Calculated properties

Crystal  Space group  Case  Functional  Remark  Result
GeSi₂N₄  No. 74  Al(Ge), 1 in 4  optB88-vdW  doubtful: it includes the strain energy of another functional's geometry  energy of substitution -2.32 eV
Li  -  (112̄0) surface slab, about 8 Å thick, with Sc for the outermost Li  PBEsol  -  density of states within about 0.2 eV of the Fermi energy 1.988 states/eV per atom
Co₃AlFe₂  No. 164  -  LDA  -  density of states within about 0.4 eV of the Fermi energy 0.487 states/eV per atom; spin polarisation near the Fermi level -21.19 %; largest local spin magnetic moment μ_spin 2.899 Bohr magnetons
zinc-blende SiSn  -  (110)-oriented surface, 8.6 Å film, hydrogen-capped  LDA  -  electron affinity (EA) 3.35 eV
ScGaO₃  No. 161  V(Sc)×, 40-atom cell  PBEsol  -  mean radial displacement of the defect's first coordination shell (positive outward) 0.175 Å; maximum host-atom displacement 0.291 Å
HfTiSe₄  No. 164  V(Ti)×, 24-atom cell, from the pure elements  PBE+D3(BJ)  -  defect formation energy 5.78 eV
Hf₃ZrSe₂S₂Te₄  No. 8  -  PBE+D3(BJ)  -  E_form -1.16 eV per atom
Ta3NbS8  Pmm2  P substituting for S (site 1 of 4), 1 in 16  optB88-vdW  doubtful  density of states within about 0.4 eV of the Fermi energy 0.631 states/eV per atom
Ga₂AlNP₂  No. 44  (100)-oriented surface, 5.4 Å film  PBE  -  VBM depth below vacuum 4.98 eV
famatinite-type Cu₃AsSe₄  -  Zn(Cu) (site 1 of 2), 1 in 12  PW91  -  density of states within about 0.4 eV of the Fermi energy 0.386 states/eV per atom
SrCaPBr  No. 123  -  AM05  -  calculated VBM–CBM gap 0.00 eV
Hg₂ZnTe₃  No. 5  Al(Hg), 1 in 8  r2SCAN  doubtful: it includes the strain energy of another functional's geometry  energy of substitution 0.16 eV